We ran HSE06 on Lu2Te3 (space group R-3) and found that its calculated largest spacing between adjacent energy levels near the Fermi level is 1.649 eV and its calculated E$_{gap}$ (HOMO-LUMO) is 1.649 eV.
We ran LC-ωPBE on S substituting for Se (site 4 of 4) in Pb$_{7}$Se$_{4}$Te$_{3}$ (space group Cm) (1/12 substitution) and found that its calculated largest spacing between adjacent energy levels near the Fermi level is 4.397 eV and its calculated E$_{gap}$ (HOMO-LUMO) is 4.397 eV.
We ran r²SCAN+D3(BJ) on Nb substituting for Zr (site 1 of 3) in Zr$_{3}$SSe$_{5}$ (space group P3m1) (1/12 substitution) and found that its calculated largest spacing between adjacent energy levels near the Fermi level is 0.297 eV and its calculated E$_{gap}$ (HOMO-LUMO) is 0.000 eV.
When Br substituting for Te (site 2 of 4) in AuGa5Te8 (space group C2) (1 in 16) is calculated with r²SCAN, the calculated largest spacing between adjacent energy levels near the Fermi level is 0.381 eV and the calculated E$_{gap}$ (HOMO-LUMO) is 0.000 eV.
When La₃MnAlS₇ (lanthanum manganese aluminum sulfide) (space group P6₃, no. 173) is calculated with HSE06 (remark: not the ground state), the calculated largest spacing between adjacent energy levels near the Fermi level is 2.672 eV, the calculated E$_{gap}$ (HOMO-LUMO) is 2.672 eV and the highest spin magnetic moment among all atomic sites is 4.500 Bohr magnetons.
We ran HISS on a neutral W vacancy (12-fold site) in a sheet of WSTe (calculated in a cell of 36 atoms) and found that its calculated largest spacing between adjacent energy levels near the Fermi level is 0.679 eV and its calculated E$_{gap}$ (HOMO-LUMO) is 0.679 eV.
When HfSnO$_{4}$ (space group Pmn2$_{1}$) is calculated with HSE06, the calculated largest spacing between adjacent energy levels near the Fermi level is 4.057 eV and the calculated E$_{gap}$ (HOMO-LUMO) is 4.057 eV.
We ran HSE06 on Cr substituting for Zr in cubic barium zirconium oxide (25% Cr doping) and found that its calculated largest spacing between adjacent energy levels near the Fermi level is 2.858 eV, its calculated E$_{gap}$ (HOMO-LUMO) is 0.450 eV, its net spin magnetic moment per cell is 2 Bohr magnetons and its highest spin magnetic moment among all atomic sites is 2.181 Bohr magnetons. Experimentally, undoped BaZrO3 (cubic perovskite, Pm-3m) has a band gap of 5.3 eV.
We ran r²SCAN+rVV10 on Fe substituting for Ga (site 2 of 3) in In$_{3}$Ga$_{3}$AlAs$_{7}$ (space group Cm) (1/9 substitution) and found that its calculated largest spacing between adjacent energy levels near the Fermi level is 0.404 eV and its calculated E$_{gap}$ (HOMO-LUMO) is 0.404 eV.
When a neutral Ga vacancy (site 3 of 3) in ordered Ga$_{0.5}$Al$_{0.5}$P$_{0.25}$As$_{0.75}$ (space group Cm) (calculated in a cell of 32 atoms) is calculated with r²SCAN+D3(BJ)-ATM (remark: doubtful: the moment doesn't fit the electron count, so bands are partly filled on this k-mesh), the calculated largest spacing between adjacent energy levels near the Fermi level is 1.284 eV and the calculated E$_{gap}$ (HOMO-LUMO) is 0.000 eV.
We ran PBEsol on Na substituting for Si in alpha-quartz silicon(IV) oxide (11.1% Na doping) (remark: doubtful: the cells may differ in a second way, such as a distortion that only some of them made, so their differences needn't come from the stated change) and found that its calculated largest spacing between adjacent energy levels near the Fermi level is 2.470 eV and its calculated E$_{gap}$ (HOMO-LUMO) is 1.002 eV. Experiment gives undoped SiO2 (quartz, P3121) a band gap of 9.0 eV (approximate).
We ran HISS on a neutral Ge vacancy (site 1 of 4) in ordered Sn$_{0.2}$Ge$_{0.8}$S$_{0.8}$Se$_{0.2}$ (space group Cm) (calculated in a cell of 30 atoms) and found that its calculated largest spacing between adjacent energy levels near the Fermi level is 0.300 eV and its calculated E$_{gap}$ (HOMO-LUMO) is 0.032 eV.
We ran HSE06 on a neutral Pb vacancy in a sheet of PbZnTe2 (36-atom cell) and found that its calculated largest spacing between adjacent energy levels near the Fermi level is 1.085 eV, its net spin magnetic moment per cell is 2 Bohr magnetons and its highest spin magnetic moment among all atomic sites is 0.446 Bohr magnetons.
When Ag substituting for Zn in ZnO (zinc monoxide) (space group P3m1) (1/18 substitution) is calculated with r²SCANh, the calculated largest spacing between adjacent energy levels near the Fermi level is 1.314 eV, the calculated E$_{gap}$ (HOMO-LUMO) is 0.000 eV, the net spin magnetic moment per cell is 1 Bohr magnetons and the highest spin magnetic moment among all atomic sites is 0.273 Bohr magnetons. In experiments on undoped ZnO (P63mc), the band gap is 3.2 eV (bulk).
When BaZnSe$_{2}$ (space group P4$_{2}$/m) is calculated with HSE06, the calculated largest spacing between adjacent energy levels near the Fermi level is 2.839 eV and the calculated E$_{gap}$ (HOMO-LUMO) is 2.839 eV.
We ran r²SCAN+rVV10 on Sb substituting for Te in ordered W$_{0.25}$Mo$_{0.75}$Se$_{1.5}$Te$_{0.5}$ (space group Pmm2) (1/4 substitution) (remark: doubtful: the moment doesn't fit the electron count, so bands are partly filled on this k-mesh) and found that its calculated largest spacing between adjacent energy levels near the Fermi level is 0.603 eV and its calculated E$_{gap}$ (HOMO-LUMO) is 0.000 eV.